| Compound | Symmetry | System | Method | Result |
|---|---|---|---|---|
| CaBi2O6 | P-31m | - | DD-RSH-CAM | calculated bandgap energy 3.84 eV |
| Ta<sub>16</sub>V<sub>2</sub>N<sub>9</sub> | Cm | pair in the far arrangement | DFT (r2SCAN) | a-axis length 11.04 Å; lattice parameter b 9.121 Å; unit-cell parameter c 7.220 Å; shortest V–V distance 4.905 Å |